Ta interstitial in a-Ta4N5, relaxation started from the biggest holes in the network, averaged over sites / RPBE on r2SCAN geometries (remark: the same calculation in r2SCAN missed its lab check; a learned potential made the glass; the glass settled further at some sites; single hops understate the barrier to diffusion) / activation energy of the lowest-barrier elementary jump 1.29 eV / E_sol at the saddle point of the easiest hop, referenced to bulk Ta 1.64 eV
amorphous multicomponent oxide with In, Ga and Zn cations in a mole ratio of 1:3:6, O atom (bonded to 1 In, 1 Ga and 2 Zn; 2.99 Å from the defect) at interstitial H (charge -1; as H on metal; nearest metals Ga at 1.6 Å, Zn at 2.1 Å, In at 2.7 Å, Zn at 3.2 Å and Ga at 3.3 Å) / r2SCAN meta-GGA (remark: such values missed their lab check; a learned potential made the glass; usually not the lowest form at this charge; includes a lasting rearrangement of the glass) / ¹⁷O QCC (C_Q) -3.48 MHz / quadrupole asymmetry parameter η 0.78
gaseous PI, name: phosphorus monoiodide / ωB97X-D3(BJ) / r(P-I) 2.352 Å
pristine TiN(100), surface Ti atom (bonded to 5 N, and to Si of the adsorbate; level with the adsorbate-free surface's top heavy atom) beside reacted SiH2Cl2 (split into ClH2Si (on Ti) and Cl (on Ti)), coverage 0.86 × 10¹⁴ cm⁻² / RPBE ΔSCF on r2SCAN+rVV10 geometries (remark: its lab check passed, but had no case like this; other products may be lower) / Ti 2p3/2 BE shift from the substrate signal 0.01 eV